Within DFT-r2SCAN, a Zn atom (bonded to 4 O; 3.63 Å from the defect) at an O vacancy holding one H (charge -1; as H on metal; the missing O was bonded to 1 In, 1 Ga and 2 Zn; nearest metals Ga at 1.9 Å, In at 2.2 Å, Zn at 2.2 Å, Zn at 2.7 Å and Zn at 3.6 Å) in amorphous phase of InGaZnO4 (270 K/ps quench) (remark: not checked against measurements; a learned potential made the glass; it may ionize in a larger cell; metals trap two of the electrons, and in HSE06 such forms are almost never as stable as charge +1; without the cell's charged background, about 0.2 eV higher per unit of positive charge; with the core hole its sign may differ) is found to have an initial-state Zn 1s core-level binding energy shift relative to the Zn average in the defect-free film of -0.63 eV and an initial-state Zn 1s core-level binding energy shift relative to the same atom in the defect-free structure of -0.30 eV.